Relaxed structures from a DFT study of the aqueous cleavage of the Si-H bond of SiH3-H by HF2⁻ with NH4⁺; 3 further explicit waters, its parts already together

They can include metastable forms and fragments. Learned potentials proposed many of the starting structures.

The reactants' complex (2 F, 15 H, 1 N, 3 O and 1 Si atoms, singlet), relaxed in B3LYP-D4 in a continuum of water:
22
pbc="F F F"
Si -1.348 -0.292 2.143
H -2.461 0.04 1.223
F -1.134 -2.174 -0.641
F -0.937 -0.33 -2.012
N 1.712 0.007 -1.295
O -1.316 2.105 -0.985
O 1.462 -2.443 0.186
O 1.179 2.43 0.121
H -1.433 -1.716 2.547
H -0.047 -0.03 1.487
H -1.457 0.56 3.356
H -1.069 -1.321 -1.277
H 2.471 0.061 -1.981
H 1.686 0.874 -0.715
H 1.828 -0.834 -0.692
H 0.79 -0.082 -1.771
H -1.252 1.188 -1.35
H -2.059 2.078 -0.364
H 1.511 -2.356 1.15
H 0.501 -2.434 -0.02
H 1.131 2.289 1.079
H 0.241 2.377 -0.191

The products' complex (2 F, 15 H, 1 N, 3 O and 1 Si atoms, singlet), relaxed in B3LYP-D4 in a continuum of water:
22
pbc="F F F"
Si 0.695 1.707 1.093
H -2.761 -0.912 0.391
F -0.686 2.379 0.146
F 2.072 1.038 2.03
N -1.605 0.985 -2.012
O 0.114 -2.219 0.351
O 2.427 -1.596 1.692
O 0.123 -1.204 -2.179
H 1.053 3.078 1.537
H 1.274 1.154 -0.157
H -0.254 0.892 1.892
H -1.306 1.563 -1.195
H -2.567 0.659 -1.87
H -1.569 1.549 -2.868
H -0.96 0.157 -2.105
H 2.482 -2.022 2.561
H -0.602 -1.749 0.806
H 0.933 -2.001 0.864
H -2.405 -0.357 0.773
H 2.348 -0.632 1.882
H 0.172 -1.574 -1.259
H 1.022 -0.896 -2.373

An intermediate (2 F, 15 H, 1 N, 3 O and 1 Si atoms, singlet), relaxed in B3LYP-D4 in a continuum of water:
22
pbc="F F F"
Si 0.408 1.355 1.837
H -0.977 1.495 1.306
F -0.249 -0.159 2.808
F -2.595 -0.944 -0.307
N -0.381 -0.206 -1.944
O 0.671 2.399 -1.554
O 1.196 -2.126 -0.469
O -1.031 -1.985 1.163
H 0.757 1.936 3.163
H 1.347 0.403 1.176
H 0.948 2.593 1.037
H -1.294 -0.327 -1.471
H -0.487 -0.391 -2.947
H -0.024 0.768 -1.804
H 0.284 -0.89 -1.531
H -1.923 -1.408 0.361
H 0.79 2.539 -0.587
H 0.052 3.094 -1.827
H 1.515 -2.962 -0.847
H 1.964 -1.736 -0.023
H -0.226 -2.141 0.613
H -0.746 -1.308 1.844
